AmCa2NbO6 (Pc) was studied in DFT-r2SCAN, where its hole mass 10° off the a-axis equals 12 m_0, its hole mass 10° off the ab-plane normal equals 20 m_0 and its b-axis hole mass m_h,b equals 21 m_0.
Within r2SCAN+rVV10, Mn(SCN)2·4H2O (P21/c) is found to have a hole effective mass at 18° from [101] of 38 m_0.
Within r2SCAN+rVV10, ordered Cs0.5K1.5CuAs (Pm) is found to have a conduction-band density-of-states effective mass of 0.41 m_0, an effective density of states for electrons at T = 300 K of 6.5e+18 per cm³, an energy separation between the two lowest conduction bands of 0.63 eV, a hole eff. mass of 4.5 m_0, a m_dh* of 6.3 m_0 and an effective density of states at the valence band edge at 300 K of 4e+20 per cm³.
Within r2SCAN+U, Bi3Mn2O7 (Cm) is found to have a mean atoms-in-molecules (AIM) basin volume for Bi of 20.3 Å^3, a mean atoms-in-molecules (AIM) basin volume for Mn of 9.1 Å^3 and a mean atoms-in-molecules (AIM) basin volume for O of 13.1 Å^3.